Simulation summary

- Fe2OF4 (P2/m): r²SCAN+U fit to orders spin-wave bandwidth from exchange constants fitted to magnetic orderings 84 meV, Weiss temperature θ from a fit to spin-configuration energies -901 K, magnon velocity vm by energy-mapping analysis 24.9 km s⁻¹, mean-field Néel temperature T_N from energy mapping 808 K